Calculated properties

Compound; Symmetry; System; Functional; Remark; Result
YAlSi2O7; C2; -; PBEsol; -; calculated energy gap 4.7 eV
RhAsF; P3m1; at 2 gigapascals; vdW-DF-cx; -; atomic volume 15 Å³/atom
Sn2PtS3Se3; Cm; (001) plane strained biaxially by +2.4%; LDA; -; calculated energy gap 0.6 eV
Ca2TiSnO6; I4/m; -; rigid-ion Morse (force field); without LO-TO splitting; maximum zone-center phonon frequency (no LO-TO splitting) 889 cm^-1